Calculations on Ca on C's site in C in Fd-3m (charge -1, 1 unpaired electron) with HSE06 (partly with r2SCAN force constants) + T-matrix (remark: not checked against measurements; leaves out scattering by the defect's spin or reorientation; from a small supercell, whose images affect the defect strongly) yield a lowest resonant phonon-scattering frequency (sharp or broad, from the scattering phase shifts) of 3.8 THz.